SrCrO3 (strontium chromite) (P4/mbm) by r²SCAN+SOC -> chromium orbital moment m_orb for S ∥ c -0.033 Bohr magnetons, Cr orbital moment for magnetization along the b axis -0.023 Bohr magnetons
II-NaFeP2O7 by r²SCAN+SOC -> μ_orb of Fe (spins ∥ [0.70 0 1]) 0.013 Bohr magnetons, Fe orbital moment for magnetization along the b axis 0.013 Bohr magnetons
CaFeAuP (P4/nmm) by r²SCAN+SOC -> orbital moment μ_L of Fe with magnetisation parallel to [1 −1 0] 0.060 Bohr magnetons, iron orbital moment m_orb for S ∥ c 0.049 Bohr magnetons
MgMn3Fe3P4 (P-6m2) by r²SCAN+SOC -> manganese orbital moment m_orb for S ∥ c 0.022 Bohr magnetons, iron orbital moment m_orb for S ∥ c 0.054 Bohr magnetons, orbital moment μ_L of Mn with magnetisation parallel to [120] 0.022 Bohr magnetons, orbital moment μ_L of Fe with magnetisation parallel to [120] 0.039 Bohr magnetons
Mn2Pt9Sb (P4/mmm) by r²SCAN+SOC -> manganese orbital moment m_orb for S ∥ c 0.023 Bohr magnetons, μ_orb of Mn (spins ∥ a) 0.022 Bohr magnetons
TiV2Se6 (C2/m) by r²SCAN+SOC -> μ_orb of Ti (spins ∥ [0.45 0 1]) -0.002 Bohr magnetons, μ_orb of V (spins ∥ [0.45 0 1]) -0.018 Bohr magnetons, V orbital moment for magnetization along the b axis -0.013 Bohr magnetons
Mn2FeRu (F-43m) by r²SCAN+SOC -> orbital moment μ_L of Fe with magnetisation parallel to [1 −1 −1] 0.065 Bohr magnetons, orbital moment μ_L of Ru with magnetisation parallel to [1 −1 −1] 0.021 Bohr magnetons, orbital moment μ_L of Fe with magnetisation parallel to [110] 0.063 Bohr magnetons, orbital moment μ_L of Ru with magnetisation parallel to [110] 0.005 Bohr magnetons
Li3MnCr2Se6 (C2/m) by r²SCAN+SOC -> μ_orb of Mn (spins ∥ [0.29 0 1]) 0.022 Bohr magnetons, μ_orb of Cr (spins ∥ [0.29 0 1]) 0.003 Bohr magnetons, μ_orb of Mn (spins ∥ [1 0 0.04]) 0.019 Bohr magnetons, μ_orb of Cr (spins ∥ [1 0 0.04]) -0.001 Bohr magnetons
La2Fe2Si2B (C2/m) by r²SCAN+SOC -> μ_orb of Fe (spins ∥ [0.88 0 1]) 0.042 Bohr magnetons, μ_orb of Si (spins ∥ [0.88 0 1]) 0.000 Bohr magnetons, μ_orb of Fe (spins ∥ [−0.12 0 1]) 0.042 Bohr magnetons, μ_orb of Si (spins ∥ [−0.12 0 1]) -0.002 Bohr magnetons
NbMnGe (P4/nmm) by r²SCAN+SOC -> niobium orbital moment m_orb for S ∥ c -0.003 Bohr magnetons, manganese orbital moment m_orb for S ∥ c 0.017 Bohr magnetons, μ_orb of Nb (spins ∥ a) -0.011 Bohr magnetons, μ_orb of Mn (spins ∥ a) 0.029 Bohr magnetons
Ti6Mn5Co (Immm) by r²SCAN+SOC -> Co orbital moment for magnetization along the b axis 0.040 Bohr magnetons
V3RuIr2 (P4/mmm) by r²SCAN+SOC -> iridium orbital moment m_orb for S ∥ c -0.002 Bohr magnetons, μ_orb of Ir (spins ∥ a) 0.015 Bohr magnetons
SrCaFeNbO6 (F-43m) by r²SCAN+SOC -> orbital moment μ_L of Fe with magnetisation parallel to [1 −1 1] 0.014 Bohr magnetons, orbital moment μ_L of Fe with magnetisation parallel to [110] 0.014 Bohr magnetons
FeIr3 (Pmmm) by r²SCAN+SOC -> μ_orb of Fe (spins ∥ a) 0.080 Bohr magnetons
Ni5Pt2Sb (Fmmm) by r²SCAN+SOC -> platinum orbital moment m_orb for S ∥ c 0.067 Bohr magnetons
ScCo2Zn4 (I4/mmm) by r²SCAN+SOC -> orbital moment μ_L of Co with magnetisation parallel to [1 −1 0] 0.081 Bohr magnetons
Hf4MnN2 (Cmcm) by r²SCAN+SOC -> μ_orb of Mn (spins ∥ a) -0.010 Bohr magnetons
Y2FeSi2 (Immm) by r²SCAN+SOC -> Y orbital moment for magnetization along the b axis -0.002 Bohr magnetons, Fe orbital moment for magnetization along the b axis 0.056 Bohr magnetons, μ_orb of Y (spins ∥ [1 0 0.09]) -0.001 Bohr magnetons, μ_orb of Fe (spins ∥ [1 0 0.09]) 0.062 Bohr magnetons
Ta2Fe3Al (P63/mmc) by r²SCAN+SOC -> tantalum orbital moment m_orb for S ∥ c 0.006 Bohr magnetons, μ_orb of Ta (spins ∥ a) -0.020 Bohr magnetons
BaMn2C2 (I4/mmm) by r²SCAN+SOC -> μ_orb of Mn (spins ∥ a) 0.004 Bohr magnetons
AgMnRhCl6 (P-31c) by r²SCAN+SOC -> manganese orbital moment m_orb for S ∥ c 0.005 Bohr magnetons, orbital moment μ_L of Mn with magnetisation parallel to [1 −1 0] 0.004 Bohr magnetons
CoIr5Ga6 (Cmmm) by r²SCAN+SOC -> Co orbital moment for magnetization along the b axis 0.030 Bohr magnetons
CoNiSi (Pnma) by r²SCAN+SOC -> cobalt orbital moment m_orb for S ∥ c 0.019 Bohr magnetons
ScCoIn (Cmcm) by r²SCAN+SOC -> scandium orbital moment m_orb for S ∥ c -0.009 Bohr magnetons, indium orbital moment m_orb for S ∥ c -0.004 Bohr magnetons, μ_orb of Sc (spins ∥ a) -0.008 Bohr magnetons, μ_orb of In (spins ∥ a) -0.001 Bohr magnetons
Ti3VIn2N2 (P3m1) by r²SCAN+SOC -> μ_orb of V (spins ∥ [0.50 1 −0.56]) -0.014 Bohr magnetons, μ_orb of V (spins ∥ [0.50 1 0.06]) -0.016 Bohr magnetons
NbCoNi6 (C2/m) by r²SCAN+SOC -> μ_orb of Nb (spins ∥ [1 0 −0.40]) -0.004 Bohr magnetons, μ_orb of Co (spins ∥ [1 0 −0.40]) 0.095 Bohr magnetons
FePt2Cu3 (Fddd) by r²SCAN+SOC -> iron orbital moment m_orb for S ∥ c 0.084 Bohr magnetons, platinum orbital moment m_orb for S ∥ c 0.047 Bohr magnetons, Fe orbital moment for magnetization along the b axis 0.075 Bohr magnetons, Pt orbital moment for magnetization along the b axis 0.040 Bohr magnetons
MnNi4Sb (C2/m) by r²SCAN+SOC -> Mn orbital moment for magnetization along the b axis 0.021 Bohr magnetons, Sb orbital moment for magnetization along the b axis 0.001 Bohr magnetons, μ_orb of Mn (spins ∥ [−0.01 0 1]) 0.018 Bohr magnetons, μ_orb of Sb (spins ∥ [−0.01 0 1]) 0.003 Bohr magnetons
ScMnPdPt (Pmmm) by r²SCAN+SOC -> μ_orb of Mn (spins ∥ a) 0.018 Bohr magnetons, Mn orbital moment for magnetization along the b axis 0.015 Bohr magnetons
Sc3HfFe8 (R3m) by r²SCAN+SOC -> hafnium orbital moment m_orb for S ∥ c -0.051 Bohr magnetons, μ_orb of Hf (spins ∥ a) -0.053 Bohr magnetons
CaFeIrSi2 (I-4m2) by r²SCAN+SOC -> μ_orb of Fe (spins ∥ [1 0 −0.06]) 0.086 Bohr magnetons
K2VAs2 (Ibam) by r²SCAN+SOC -> arsenic orbital moment m_orb for S ∥ c 0.009 Bohr magnetons, orbital moment μ_L of As with magnetisation parallel to [140] 0.007 Bohr magnetons